Calculated properties

When O on the N site in Zr2TiMo3N6 in P312, trigonal (1 in 18) is calculated with GGA-PBEsol, the density of states within about 0.4 eV of the Fermi level is 0.343 states/eV per atom.

We ran HSE on Ca3FeN3 in P63/m, hexagonal and found that its density of states within about 0.4 eV of the Fermi level is 0.206 states/eV per atom and its largest spin moment on one atom is 2.313 μB.

We ran LDA on the neutral B interstitial in SrYPt2P2 in P-3m1, trigonal (24-atom cell) and found that its density of states within about 0.4 eV of the Fermi level is 0.358 states/eV per atom.

When Zn on the Al site in ordered In0.6Al0.4P in C2/m, monoclinic (1 in 6) is calculated with LDA, the density of states within about 0.4 eV of the Fermi level is 0.461 states/eV per atom.

We ran HISS on a neutral missing In atom (site 3 of 3) in In5S7 in C2/m, monoclinic (36-atom cell) and found that its density of states within about 0.4 eV of the Fermi level is 0.000 states/eV per atom.

When Mn substituting for Ti in Ti2PtCuAl2 in P-6m2 (1 in 16) is calculated with HSEsol (remark: doubtful: the cells may be in different spin or electronic states, so their differences needn't come from the stated change), the density of states within about 0.4 eV of the Fermi level is 0.398 states/eV per atom, the spin polarisation near the Fermi level is -7.48 % and the net spin moment of the cell is 2.886 μB.

When W substituting for Ti in MgTiPt6 in P4/mmm (1 in 4) is calculated with LDA, the density of states within about 0.4 eV of the Fermi level is 0.542 states/eV per atom.

We ran GGA-PBEsol on Cd substituting for Al in Ti3Mo3PtAl in R3 (1 in 4) and found that its density of states within about 0.4 eV of the Fermi level is 0.931 states/eV per atom.

When a neutral missing Ge atom (site 1 of 5) in Zr4AlGe7 in C2, monoclinic (48-atom cell) is calculated with GGA-PBEsol (remark: doubtful: it relaxed to a cell whose proportions differ from the given one's by over 8%), the density of states within about 0.4 eV of the Fermi level is 0.302 states/eV per atom.

We ran HSE on S substituting for N (site 2 of 2) in TaWN in P31m (1 in 9) and found that its density of states within about 0.4 eV of the Fermi level is 0.379 states/eV per atom.

When Hf5Nb4C6 in P1, triclinic is calculated with HSE, the density of states within about 0.4 eV of the Fermi level is 0.249 states/eV per atom.

We ran GGA-PBEsol on Ta4Nb2C5 in C2/m, monoclinic and found that its density of states within about 0.4 eV of the Fermi level is 0.339 states/eV per atom, its shear modulus (Hill average) is 184.4 GPa, its Young's modulus (Hill average) is 453.3 GPa, its Poisson's ratio (Hill average) is 0.229, its longitudinal speed of sound in a polycrystal is 6.515 km/s and its transverse speed of sound in a polycrystal is 3.862 km/s.